DFT results

a-InGaZnO₄ (cooling rate 270 K/ps), O atom (bonded to 1 In and 2 Ga; 3.17 Å from the defect) at an O vacancy holding one H (charge -1; as H on metal; the missing O was bonded to 2 In and 2 Ga; nearest metals Ga at 1.8 Å, Ga at 2.3 Å, In at 2.5 Å, Zn at 3.4 Å and In at 3.5 Å)
functional: HSE06 on r²SCAN geometries
remark: such values missed their lab check; a learned potential made the glass; the structure isn't a minimum in HSE06; it may ionize in a larger cell; metals trap two of the electrons, and in HSE06 such forms are almost never as stable as charge +1; includes a lasting rearrangement of the glass
¹⁷O quadrupolar coupling constant C_Q: 6.27 MHz